At the B3LYP-D4/C-PCM level, the aqueous oxidation of the Si-Si bond of SiH(OSiH3)(SiH3)-SiH3 (a cluster model of silicon's native oxide) by ClO⁻ (oxidation by a one-step mechanism, 1 mol dm⁻³ etchant, 3 explicit water molecules added) (remark: this method missed its lab check; only the oxidant's O transfer was searched, and its Cl transfer may be much faster) shows a Gibbs energy change at 25 °C on going from the structure at the foot of the ωB97M-V barrier to the one at its top of 55.1 kJ/mol.

According to B3LYP-D4/C-PCM, the splitting of the B(OH)₂-OSi(OH)₃ cluster (borosilicate glass model) at its B-O linkage by F⁻ in aqueous medium (no additional explicit waters, 1 M etchant, associative pathway) (remark: this method missed its lab check; with so few waters the barrier may be far off) has a Gibbs energy change at 25 °C on going from the structure at the foot of the ωB97M-V barrier to the one at its top of 78.2 kJ/mol.

According to B3LYP-D4/C-PCM, the aqueous cleavage of the Si-H bond of Si-H on the dimer of a nine-atom cage cut from Si(100) and capped with H (a cluster model of silicon) by acid hydrolysis with H3O⁺ (3 further explicit waters, etchant at 1 mol/L, direct path with no adduct) (remark: this method missed its lab check; probably too high, as the hydronium must stay beside the bond) has a Gibbs energy change at 25 °C on going from the structure at the foot of the ωB97M-V barrier to the one at its top of 184.7 kJ/mol.